Ti4CoGa3 in P4/mmm by r2SCAN → nearest neighbours (Ti–Co) 2.56 Å, nearest neighbours (Ti–Ga) 2.78 Å
NaTl (sodium thallide) in P6₃/mmc, #194 by r2SCAN → nearest neighbours (Tl–Tl) 2.98 Å, nearest neighbours (Na–Tl) 3.39 Å
K₂PaU₂Se₆ in C2/m, #12 by r2SCAN+rVV10 → nearest neighbours (Pa–Se) 2.88 Å, nearest neighbours (U–Se) 2.94 Å, nearest neighbours (K–Se) 3.30 Å
CaLa₂Cu₄Si₄ in Immm, #71 by r2SCAN → nearest neighbours (Cu–Si) 2.35 Å, nearest neighbours (Ca–Cu) 3.12 Å, nearest neighbours (La–Cu) 3.13 Å